crystal; space group; system; theory; remark; result
MgNiO3 (magnesium nickel oxide); No. 62; (100) surface plane, thickness t = 10.2 Å; r²SCAN-L; -; electron affinity χ 6.2 eV
Cs3IrO4; I4/mmm; Ru substituting for Ir, 1 in 4; HSE06; doubtful: it includes the strain energy of another functional's geometry; substitution energy E_sub -0.2 eV
Cu2Ti3CrS8 (copper titanium chromium sulfide); No. 166; -; HSE06; not the ground state; "electronic DOS in a window of about ±0.4 eV centered on the Fermi energy 0.178 states/eV per atom; largest on-site spin moment 2.918 μB"
intermetallic Sr2Cu; No. 12; (010) surface plane, thickness t = 6.4 Å; HSE06; -; theoretical electronic band gap 0.0 eV
Fe5B2Si; No. 69; Pb_Fe (4-fold site), 1 of 20 replaced; optB88-vdW; doubtful: it includes the strain energy of another functional's geometry; substitution energy E_sub 6.9 eV
Co2Al2Ge; P-3m1; neutral Ge-on-Al antisite, 30-atom cell, from the pure elements; LDA; doubtful: it includes the strain energy of another functional's geometry; formation enthalpy 0.3 eV
ferric fluoride; No. 141; Ru_Fe, 1 of 8 replaced; WC; doubtful: the moment doesn't fit the electron count, so bands are partly filled on this k-mesh; "M_tot per cell 3.598 μB; largest on-site spin moment 3.980 μB"
LaAuS2 (lanthanum gold sulfide); No. 7; -; HSE06; -; "theoretical largest Eg near the Fermi energy 2.624 eV; theoretical energy gap between occupied and unoccupied states 2.624 eV"
PdNi2InSb (palladium nickel indium antimonide); No. 156; -; PET-OMat-S (machine-learned potential); -; lowest zone-center optical phonon frequency (negative if imaginary) 87.23 1/cm
intermetallic Zr2AuAg; No. 139; (100) surface plane, thickness t = 6.3 Å; HISS; -; theoretical electronic band gap 0.0 eV
Y8Al; I4/mmm; (110) surface, 14.8 Å film; r2SCAN; -; "mean nearest-neighbor separation 3.339 Å; slab thickness between the outermost nuclei 12.29 Å; smallest interatomic separation 3.272 Å"
intermetallic LaScNi2Sn2; No. 164; -; MACE-MPA-0 (machine-learned potential); -; "elastic tensor component C44 39.40 GPa; VRH Poisson's ratio 0.286"